Calculated properties

Formula; System; Theory; Remark; Result
two-atom system of uncharged Kr and Xe in free space; pair energy minus the sum of the isolated-atom energies, lowest state found; scalar-relativistic LDA; the same calculation in r2SCAN missed its lab check on noble gases' repulsion below 80 eV; "two-body interaction energy at 0.3 Å separation 11260.2 eV; two-body interaction energy at 0.35 Å separation 7695.5 eV; two-body interaction energy at 0.4 Å separation 5307.8 eV; two-body interaction energy at 0.45 Å separation 3767.7 eV; two-body interaction energy at 0.5 Å separation 2774.0 eV; two-body interaction energy at 0.6 Å separation 1615.5 eV"
an isolated pair of neutral S and Ga atoms; lowest electronic state found, relative to the separate atoms; scalar-relativistic r2SCAN; not checked against measurements; "two-body interaction energy at 1.1 Å separation 45.18 eV; two-body interaction energy at 1.2 Å separation 28.31 eV; two-body interaction energy at 1.3 Å separation 16.78 eV; two-body interaction energy at 1.4 Å separation 8.949 eV; two-body interaction energy at 1.5 Å separation 3.736 eV; two-body interaction energy at 1.6 Å separation 0.368 eV"
two-atom system of uncharged P and Ga in free space; pair energy minus the sum of the isolated-atom energies, lowest state found; scalar-relativistic CCSD(T); not checked against measurements; "two-body interaction energy at 0.5 Å separation 913.4 eV; two-body interaction energy at 0.6 Å separation 518.2 eV; two-body interaction energy at 0.7 Å separation 290.3 eV; two-body interaction energy at 0.8 Å separation 169.3 eV; two-body interaction energy at 0.9 Å separation 103.8 eV; two-body interaction energy at 1 Å separation 66.15 eV"
an isolated pair of neutral Be and Ge atoms; lowest electronic state found, relative to the separate atoms; scalar-relativistic ωB97M-V; not checked against measurements; "two-body interaction energy at 0.8 Å separation 62.12 eV; two-body interaction energy at 0.9 Å separation 40.61 eV; two-body interaction energy at 1 Å separation 27.45 eV; two-body interaction energy at 1.1 Å separation 18.92 eV; two-body interaction energy at 1.2 Å separation 13.21 eV; two-body interaction energy at 1.3 Å separation 8.900 eV"
two-atom system of uncharged Mg and Hg in free space; pair energy minus the sum of the isolated-atom energies, lowest state found; scalar-relativistic Hartree-Fock; not checked against measurements; "two-body interaction energy at 0.6 Å separation 803.4 eV; two-body interaction energy at 0.7 Å separation 478.7 eV; two-body interaction energy at 0.8 Å separation 300.2 eV; two-body interaction energy at 0.9 Å separation 193.7 eV; two-body interaction energy at 1 Å separation 125.7 eV; two-body interaction energy at 1.1 Å separation 82.90 eV"
an isolated pair of neutral Be and O atoms; lowest electronic state found, relative to the separate atoms; scalar-relativistic r2SCAN; not checked against measurements; two-body interaction energy at 1.2 Å separation -4.410 eV
two-atom system of uncharged Li and Br in free space; pair energy minus the sum of the isolated-atom energies, lowest state found; scalar-relativistic MP2; not checked against measurements; "two-body interaction energy at 1.6 Å separation -1.667 eV; two-body interaction energy at 1.8 Å separation -3.553 eV"
two-atom system of uncharged Sr and Tl in free space; pair energy minus the sum of the isolated-atom energies, lowest state found; scalar-relativistic MP2; not checked against measurements; "two-body interaction energy at 0.45 Å separation 5063.9 eV; two-body interaction energy at 0.5 Å separation 3606.7 eV; two-body interaction energy at 0.6 Å separation 1970.8 eV; two-body interaction energy at 0.7 Å separation 1160.7 eV; two-body interaction energy at 0.8 Å separation 705.0 eV; two-body interaction energy at 0.9 Å separation 435.2 eV"
two-atom system of uncharged I and Ir in free space; pair energy minus the sum of the isolated-atom energies, lowest state found; scalar-relativistic MP2; "not checked against measurements; lacks spin-orbit coupling, which matters here"; "two-body interaction energy at 2 Å separation -0.045 eV; two-body interaction energy at 2.2 Å separation -2.141 eV"
two-atom system of uncharged V and Sr in free space; pair energy minus the sum of the isolated-atom energies, lowest state found; scalar-relativistic ωB97M-V; not checked against measurements; "two-body interaction energy at 0.6 Å separation 856.1 eV; two-body interaction energy at 0.7 Å separation 516.1 eV; two-body interaction energy at 0.8 Å separation 315.4 eV; two-body interaction energy at 0.9 Å separation 194.9 eV; two-body interaction energy at 1 Å separation 125.2 eV; two-body interaction energy at 1.1 Å separation 80.79 eV"
two-atom system of uncharged Nb and Ir in free space; pair energy minus the sum of the isolated-atom energies, lowest state found; scalar-relativistic ωB97M-V; "not checked against measurements; lacks spin-orbit coupling, which matters here"; "two-body interaction energy at 1.8 Å separation -2.085 eV; two-body interaction energy at 2 Å separation -4.020 eV"
two-atom system of uncharged Li and Cs in free space; pair energy minus the sum of the isolated-atom energies, lowest state found; scalar-relativistic CCSD(T); not checked against measurements; two-body interaction energy at 3 Å separation -0.446 eV
two-atom system of uncharged F and Ni in free space; pair energy minus the sum of the isolated-atom energies, lowest state found; scalar-relativistic LDA; not checked against measurements; "two-body interaction energy at 0.4 Å separation 962.3 eV; two-body interaction energy at 0.45 Å separation 666.5 eV; two-body interaction energy at 0.5 Å separation 471.2 eV; two-body interaction energy at 0.6 Å separation 250.1 eV; two-body interaction energy at 0.7 Å separation 141.5 eV; two-body interaction energy at 0.8 Å separation 82.72 eV"
an isolated pair of neutral Sc and Y atoms; lowest electronic state found, relative to the separate atoms; scalar-relativistic ωB97M-V; not checked against measurements; "two-body interaction energy at 1.2 Å separation 56.82 eV; two-body interaction energy at 1.3 Å separation 37.92 eV; two-body interaction energy at 1.4 Å separation 25.32 eV; two-body interaction energy at 1.5 Å separation 16.82 eV; two-body interaction energy at 1.6 Å separation 10.91 eV; two-body interaction energy at 1.8 Å separation 4.064 eV"
two-atom system of uncharged Ar and Ga in free space; pair energy minus the sum of the isolated-atom energies, lowest state found; scalar-relativistic CCSD(T); not checked against measurements; "two-body interaction energy at 0.9 Å separation 135.9 eV; two-body interaction energy at 1 Å separation 91.46 eV; two-body interaction energy at 1.1 Å separation 62.08 eV; two-body interaction energy at 1.2 Å separation 42.13 eV; two-body interaction energy at 1.3 Å separation 28.60 eV; two-body interaction energy at 1.4 Å separation 19.50 eV"
two-atom system of uncharged Zn and I in free space; pair energy minus the sum of the isolated-atom energies, lowest state found; scalar-relativistic PBE0; not checked against measurements; "two-body interaction energy at 1.3 Å separation 44.61 eV; two-body interaction energy at 1.4 Å separation 29.06 eV; two-body interaction energy at 1.5 Å separation 18.76 eV; two-body interaction energy at 1.6 Å separation 11.84 eV; two-body interaction energy at 1.8 Å separation 3.994 eV; two-body interaction energy at 2 Å separation 0.481 eV"
an isolated pair of neutral P and As atoms; lowest electronic state found, relative to the separate atoms; scalar-relativistic PBE0; not checked against measurements; "two-body interaction energy at 0.5 Å separation 992.2 eV; two-body interaction energy at 0.6 Å separation 557.4 eV; two-body interaction energy at 0.7 Å separation 318.8 eV; two-body interaction energy at 0.8 Å separation 193.4 eV; two-body interaction energy at 0.9 Å separation 123.4 eV; two-body interaction energy at 1 Å separation 80.83 eV"
two-atom system of uncharged Y and Au in free space; pair energy minus the sum of the isolated-atom energies, lowest state found; scalar-relativistic PBE0; not checked against measurements; "two-body interaction energy at 0.8 Å separation 671.8 eV; two-body interaction energy at 0.9 Å separation 406.6 eV; two-body interaction energy at 1 Å separation 250.0 eV; two-body interaction energy at 1.1 Å separation 156.5 eV; two-body interaction energy at 1.2 Å separation 99.20 eV; two-body interaction energy at 1.3 Å separation 63.35 eV"
two-atom system of uncharged Ni and La in free space; pair energy minus the sum of the isolated-atom energies, lowest state found; scalar-relativistic PBE0; not checked against measurements; "two-body interaction energy at 0.7 Å separation 699.9 eV; two-body interaction energy at 0.8 Å separation 409.6 eV; two-body interaction energy at 0.9 Å separation 238.8 eV; two-body interaction energy at 1 Å separation 140.2 eV; two-body interaction energy at 1.1 Å separation 83.38 eV; two-body interaction energy at 1.2 Å separation 49.86 eV"
two-atom system of uncharged Se and Sb in free space; pair energy minus the sum of the isolated-atom energies, lowest state found; scalar-relativistic CCSD(T); "not checked against measurements; less sure, as one determinant describes the pair poorly"; two-body interaction energy at 0.4 Å separation 4952.5 eV
two-atom system of uncharged Be and Ba in free space; pair energy minus the sum of the isolated-atom energies, lowest state found; scalar-relativistic r2SCAN; not checked against measurements; two-body interaction energy at 2.6 Å separation -0.222 eV
two-atom system of uncharged Rb and Mo in free space; pair energy minus the sum of the isolated-atom energies, lowest state found; scalar-relativistic MP2; "not checked against measurements; less sure, as one determinant describes the pair poorly"; "two-body interaction energy at 2.2 Å separation 2.295 eV; two-body interaction energy at 2.4 Å separation 1.178 eV; two-body interaction energy at 2.6 Å separation 0.482 eV; two-body interaction energy at 2.8 Å separation 0.045 eV; two-body interaction energy at 3 Å separation -0.218 eV"
two-atom system of uncharged Se and Ir in free space; pair energy minus the sum of the isolated-atom energies, lowest state found; scalar-relativistic CCSD(T); not checked against measurements; "two-body interaction energy at 0.5 Å separation 3098.7 eV; two-body interaction energy at 0.6 Å separation 1618.2 eV; two-body interaction energy at 0.7 Å separation 907.1 eV; two-body interaction energy at 0.8 Å separation 540.7 eV; two-body interaction energy at 0.9 Å separation 333.3 eV; two-body interaction energy at 1 Å separation 207.9 eV"
two-atom system of uncharged Co and Cs in free space; pair energy minus the sum of the isolated-atom energies, lowest state found; scalar-relativistic Hartree-Fock; not checked against measurements; "two-body interaction energy at 2.2 Å separation 4.232 eV; two-body interaction energy at 2.4 Å separation 3.240 eV"
an isolated pair of neutral Na and Sc atoms; lowest electronic state found, relative to the separate atoms; scalar-relativistic CCSD(T); not checked against measurements; "two-body interaction energy at 2.6 Å separation 0.545 eV; two-body interaction energy at 2.8 Å separation 0.196 eV"
two-atom system of uncharged Mn and Rh in free space; pair energy minus the sum of the isolated-atom energies, lowest state found; scalar-relativistic MP2; not checked against measurements; "two-body interaction energy at 0.3 Å separation 7364.9 eV; two-body interaction energy at 0.35 Å separation 4939.1 eV; two-body interaction energy at 0.4 Å separation 3441.6 eV; two-body interaction energy at 0.45 Å separation 2461.9 eV; two-body interaction energy at 0.5 Å separation 1808.2 eV; two-body interaction energy at 0.6 Å separation 997.7 eV"
two-atom system of uncharged H and Xe in free space; pair energy minus the sum of the isolated-atom energies, lowest state found; scalar-relativistic MP2; not checked against measurements; "two-body interaction energy at 1.2 Å separation 7.350 eV; two-body interaction energy at 1.3 Å separation 5.249 eV; two-body interaction energy at 1.4 Å separation 3.802 eV; two-body interaction energy at 1.5 Å separation 2.800 eV; two-body interaction energy at 1.6 Å separation 2.093 eV; two-body interaction energy at 1.8 Å separation 1.206 eV"
an isolated pair of neutral Be and Hf atoms; lowest electronic state found, relative to the separate atoms; scalar-relativistic LDA; "not checked against measurements; lacks spin-orbit coupling, which matters here"; "two-body interaction energy at 1.3 Å separation 8.266 eV; two-body interaction energy at 1.4 Å separation 5.316 eV; two-body interaction energy at 1.5 Å separation 3.414 eV; two-body interaction energy at 1.6 Å separation 2.120 eV; two-body interaction energy at 1.8 Å separation 0.584 eV; two-body interaction energy at 2 Å separation -0.698 eV"
two-atom system of uncharged Ar and Se in free space; pair energy minus the sum of the isolated-atom energies, lowest state found; scalar-relativistic PBE0; not checked against measurements; "two-body interaction energy at 0.2 Å separation 11284.3 eV; two-body interaction energy at 0.25 Å separation 6903.8 eV; two-body interaction energy at 0.3 Å separation 4478.7 eV; two-body interaction energy at 0.35 Å separation 3071.0 eV; two-body interaction energy at 0.4 Å separation 2208.2 eV; two-body interaction energy at 0.45 Å separation 1625.1 eV"
two-atom system of uncharged Be and Xe in free space; pair energy minus the sum of the isolated-atom energies, lowest state found; scalar-relativistic Hartree-Fock; not checked against measurements; "two-body interaction energy at 0.9 Å separation 87.68 eV; two-body interaction energy at 1 Å separation 62.06 eV; two-body interaction energy at 1.1 Å separation 44.44 eV; two-body interaction energy at 1.2 Å separation 31.84 eV; two-body interaction energy at 1.3 Å separation 22.78 eV; two-body interaction energy at 1.4 Å separation 16.31 eV"
two-atom system of uncharged Li and Ag in free space; pair energy minus the sum of the isolated-atom energies, lowest state found; scalar-relativistic r2SCAN; not checked against measurements; "two-body interaction energy at 0.1 Å separation 9486.7 eV; two-body interaction energy at 0.125 Å separation 6533.7 eV; two-body interaction energy at 0.15 Å separation 4739.5 eV; two-body interaction energy at 0.2 Å separation 2799.5 eV; two-body interaction energy at 0.25 Å separation 1813.6 eV; two-body interaction energy at 0.3 Å separation 1216.1 eV"
two-atom system of uncharged Cr and Sn in free space; pair energy minus the sum of the isolated-atom energies, lowest state found; scalar-relativistic MP2; not checked against measurements; "two-body interaction energy at 0.3 Å separation 7756.1 eV; two-body interaction energy at 0.35 Å separation 5225.0 eV; two-body interaction energy at 0.4 Å separation 3656.0 eV; two-body interaction energy at 0.45 Å separation 2647.3 eV; two-body interaction energy at 0.5 Å separation 1956.7 eV; two-body interaction energy at 0.6 Å separation 1060.8 eV"